DFT results

PBEsol gives W2C [Pbcn] (+2.4% uniaxial strain along [001]) a D(E) averaged from about 0.4 eV below to about 0.4 eV above E$_{F}$ of 0.472 states/eV per atom, an E(ε) − E(0) of 8.847 meV/atom and an axial stress under uniaxial loading (tensile positive) of 9.752 GPa. LAK predicts that hexagonal Co$_{3}$Ru [P$\bar{6}$m2, hexagonal] (pressurized to 20 GPa) has a D(E) averaged from about 0.4 eV below to about 0.4 eV above E$_{F}$ of 0.741 states/eV per atom and a maximum site-projected spin moment of 1.813 Bohr magnetons. PBE gives hexagonal Mo$_{2}$N$_{3}$W [P$\bar{6}$m2, hexagonal] (remark: doubtful: the average over energy may be far from the value at the Fermi level itself, and can even change the other way) a D(E) averaged from about 0.4 eV below to about 0.4 eV above E$_{F}$ of 0.452 states/eV per atom. LDA predicts that orthorhombic Ag$_{2}$In [Pmm2, orthorhombic] has a D(E) averaged from about 0.4 eV below to about 0.4 eV above E$_{F}$ of 0.302 states/eV per atom. PBEsol predicts that monoclinic HfO$_{4}$V [Pc, monoclinic] (ε$_{biax}$ = +1.5% in the (010) plane, all other strains zero) has a D(E) averaged from about 0.4 eV below to about 0.4 eV above E$_{F}$ of 0.355 states/eV per atom, a spin polarization near the Fermi level of 97.69 %, a maximum site-projected spin moment of 0.766 Bohr magnetons, an E(ε) − E(0) of 7.125 meV/atom and an average in-plane stress (σ$_{xx}$ + σ$_{yy}$)/2 (tensile > 0) of 7.001 GPa. PBEsol predicts that β-NiZn [Pm$\bar{3}$m, cubic] has a D(E) averaged from about 0.4 eV below to about 0.4 eV above E$_{F}$ of 0.477 states/eV per atom. PW91 gives hexagonal La$_{5}$Sn$_{3}$ [P6$_{3}$/mcm, hexagonal] (+3% (10$\bar{1}$0) biaxial strain) a D(E) averaged from about 0.4 eV below to about 0.4 eV above E$_{F}$ of 1.070 states/eV per atom. r2SCAN gives trigonal Bi$_{2}$Ga$_{2}$GeTe$_{7}$ [P$\bar{3}$m1, trigonal] (same cell size and shape as GeBi$_{2}$Sb$_{2}$Te$_{7}$) a D(E) averaged from about 0.4 eV below to about 0.4 eV above E$_{F}$ of 0.289 states/eV per atom. vdW-DF predicts that Pt5Ni3Ge2Si6 [Pm] (+2.25% uniaxial strain along [100], other dimensions held) has a D(E) averaged from about 0.4 eV below to about 0.4 eV above E$_{F}$ of 0.311 states/eV per atom. PBEsol predicts that hexagonal N$_{3}$TaW$_{2}$ [P$\bar{6}$m2, hexagonal] (+2% uniaxial deformation along [0001]) has a D(E) averaged from about 0.4 eV below to about 0.4 eV above E$_{F}$ of 0.390 states/eV per atom, an E(ε) − E(0) of 8.292 meV/atom and an axial stress under uniaxial loading (tensile positive) of 12.70 GPa. PBE predicts that monoclinic CSiSn [Pm, monoclinic] has a D(E) averaged from about 0.4 eV below to about 0.4 eV above E$_{F}$ of 0.323 states/eV per atom. SCAN predicts that orthorhombic HfMoO$_{8}$Ti$_{2}$ [Cmm2, orthorhombic] (remark: doubtful: the average over energy may be far from the value at the Fermi level itself, and can even change the other way) has a D(E) averaged from about 0.4 eV below to about 0.4 eV above E$_{F}$ of 0.222 states/eV per atom and a spin polarization near the Fermi level of 95.14 %.